Simulation summary

α-cristobalite SiO2(101) with 4.9 single silanols per nm², C atom (in C8H19HfN2; bonded to 3 H and C; one of 4 alike) of the adsorbed product of the step O-Hf(NEt2)3* → O-Hf(NEt2)(NEtCHMe)* + HNEt2 (earlier: Hf(NEt2)4 binds at O-H and loses NEt2 as HNEt2), coverage 0.61 per nm²
functional: HSE06 ΔSCF on r²SCAN+rVV10 geometries
remark: not checked against measurements; the product may have lower forms
core-level C 1s binding-energy shift (relative to C bonded to 3 H and C in gaseous Hf(NEt2)4): -0.13 eV